First-principles data

formula	case	method	remark	adsorption energy of the reactant before it reacts (negative values mean binding) [eV]	reaction energy relative to the separated reactants [eV]
otherwise H-covered Si(001)-(2×1) with SB steps (rebonded)	reaction Si2H6(g) → SiH3* + SiH3* (dissociative adsorption) at the two atoms of the upper terrace's last dimer (bare Si and bare Si), 4.73 nm² simulation cell	HSE06-D3(BJ)//r2SCAN+rVV10	not checked against measurements	-0.51	-2.71